Simulation summary

According to DFT-PBEsol, Ac2Lu2Te5S (Cm) (under biaxial strain of -1.6% in the (010) plane) (remark: without LO-TO splitting) has an ω_max(Γ) of 215 cm^-1. At the r2SCAN+rVV10 level, 2H-vanadium(IV) telluride (remark: without LO-TO splitting) shows an ω_max(Γ) of 300 cm^-1.